Simulation summary

m-HfO2, O-site P (P_O), 4-coordinate O site, mean O–Hf bond length 2.20 Å, spin-only moments 1 μB (charge +4) and 0 μB (charge +3) / r²SCAN (remark: it has rearranged away from the named sites; one charge is never the lowest (negative U); such energies were too low in their lab check) / E_em for electron capture at q = +4 (vertical, if radiative) 2.66 eV / vertical electron photoionization energy of the defect in charge state +3 4.42 eV